r²SCAN gives a neutral sulfur self-interstitial (S_i) in triclinic Sr2B2S5 (space group P1, #1) (pure-element reservoirs, 36-atom supercell) a formation energy of 0.12 eV.
PBEsol gives gold at the palladium position (AuPd) in tetragonal Ni7Pd (space group P4/mmm, #123) (with 25% gold) a lattice constant a of 2.528 Å, a lattice constant c of 13.85 Å, a mean distance from the doped site to its 12 nearest neighbours of 2.609 Å and a change in volume per atom of 0.769 %.
PBEsol+SOC predicts that monoclinic InRuI6 (space group C2, #5) has a magnetic moment of 0.11 μB/atom.
PET-OMat-S (machine-learned potential) gives the neutral indium vacancy (VIn) in orthorhombic InCu6Si (space group Pmm2, #25) (pure-element reservoirs, 32-atom supercell) a formation energy of 1.24 eV.
PET-OMAD-S (machine-learned potential) gives the (10-10) surface of BaY3Ru (space group P63/mmc) (20.2 Å film) a surface energy of 0.36 J/m2.
r²SCAN gives selenium at the oxygen position (SeO) (site 2 of 3) in orthorhombic Fe4Sr4O11 (space group Cmmm, #65) (substitution level 1/22) (remark: not the ground state) a lattice constant a of 8.022 Å, a lattice constant b of 11.01 Å, a lattice constant c of 5.483 Å, a mean distance from the doped site to its 2 nearest neighbours of 2.261 Å and a change in volume per atom of 5.673 %.
r²SCAN gives tetragonal Ga2NiRh4Y (space group P4/mmm, #123) a lattice constant a of 4.315 Å and a lattice constant c of 6.300 Å.
r²SCAN predicts that lithium at the copper position (LiCu) (site 2 of 3) in monoclinic Cu5CoY6 (space group C2/m, #12) (substitution level 1/10) has a substitution energy of 0.59 eV.